formula; space group; system; method; result; lab value
RuPtNi4Si6; Pmm2; -; PBEsol; "calculated density 7.977 g/cm3; mean NN distance 2.340 Å; length of lattice vector a 3.023 Å; length of lattice vector b 3.327 Å; cell length c 14.48 Å; average distance from the Ru site to its 6 nearest neighbors 2.422 Å"; -
YSc2Pb4; Immm, orthorhombic; -; PBEsol; "calculated density 8.879 g/cm3; mean NN distance 3.072 Å; length of lattice vector a 3.930 Å; length of lattice vector b 4.449 Å; cell length c 21.56 Å; Pb-site bond distance averaged over the first neighbor shell 3.063 Å"; -
Ir2ZnAl; P4_2/mmc, tetragonal; -; r2SCAN; "calculated density 14.67 g/cm3; mean NN distance 2.589 Å; length of lattice vector a 6.002 Å; cell length c 5.993 Å"; -
Cu6InSn; P-6m2; -; r2SCAN; "calculated density 9.144 g/cm3; mean NN distance 2.605 Å; length of lattice vector a 5.461 Å; cell length c 4.322 Å; average distance from the Cu site to its 12 nearest neighbors 2.694 Å"; -
ScNi2Sb; Fm-3m; -; PBEsol; "calculated density 8.030 g/cm3; mean NN distance 2.672 Å; length of lattice vector a 6.171 Å; average distance from the Sc site to its 8 nearest neighbors 2.672 Å"; -
Zn8SeS3Te4; C2, monoclinic; -; r2SCAN; "calculated density 5.198 g/cm3; mean NN distance 2.431 Å; length of lattice vector a 8.181 Å; length of lattice vector b 11.54 Å; cell length c 8.179 Å; angle between the a and c axes of the conventional cell 90.00 deg"; -
PbPd6Bi; Cmmm, orthorhombic; Cmmm order; r2SCAN; "calculated density 12.84 g/cm3; mean NN distance 2.882 Å; length of lattice vector a 5.782 Å; length of lattice vector b 17.32 Å; cell length c 8.170 Å"; -
Ag7Cd; Fmmm, orthorhombic; -; r2SCAN; "calculated density 10.23 g/cm3; mean NN distance 2.897 Å; length of lattice vector a 5.795 Å; length of lattice vector b 8.317 Å; cell length c 11.68 Å; average distance from the Cd site to its 12 nearest neighbors 2.926 Å"; -
Mg2ZnTe3; Immm, orthorhombic; -; r2SCAN; "calculated density 5.398 g/cm3; mean NN distance 2.914 Å; length of lattice vector a 4.154 Å; length of lattice vector b 5.889 Å; cell length c 12.49 Å; average distance from the Mg site to its 6 nearest neighbors 2.961 Å"; -
Cd2HgZn2Te5; I-4m2, tetragonal; -; PBEsol; "calculated density 6.263 g/cm3; mean NN distance 2.711 Å; length of lattice vector a 4.465 Å; average distance from the Cd site to its 4 nearest neighbors 2.798 Å"; -
GdCuSTe; R-3m; -; PBEsol; "calculated density 6.848 g/cm3; mean NN distance 2.643 Å; length of lattice vector a 4.378 Å; cell length c 33.35 Å; average distance from the Gd site to its 4 nearest neighbors 2.699 Å"; -
Ba2Au4Sn2SeS5Te2; P1, triclinic; -; PBEsol; "calculated density 6.696 g/cm3; mean NN distance 2.504 Å; length of lattice vector a 6.754 Å; length of lattice vector b 7.928 Å; cell length c 8.326 Å; Au-site bond distance averaged over the first neighbor shell 2.762 Å"; -
molybdenum disulphide; P6_3mc, hexagonal; -; r2SCAN+D3(BJ); "calculated density 5.009 g/cm3; mean NN distance 2.415 Å; length of lattice vector a 3.206 Å; average distance from the Mo site to its 6 nearest neighbors 2.415 Å"; MoS2 (molybdenite, P63/mmc): density = 4.998 g/cm³ (299 K)
LaNi2N4; I4_1/a, tetragonal; -; r2SCAN; "calculated density 6.402 g/cm3; mean NN distance 1.917 Å; length of lattice vector a 5.709 Å; cell length c 9.943 Å; average distance from the N site to its 2 nearest neighbors 1.840 Å"; -
ScTaNb; P3m1, trigonal; -; PBEsol; "calculated density 9.397 g/cm3; mean NN distance 2.832 Å; length of lattice vector a 4.743 Å; cell length c 2.891 Å; average distance from the Sc site to its 14 nearest neighbors 3.077 Å"; -
Mo3AsP2; R32, rhombohedral; R32 order with 58% unlike pairs; r2SCAN; "calculated density 7.836 g/cm3; mean NN distance 2.465 Å; length of lattice vector a 5.678 Å; cell length c 19.34 Å"; -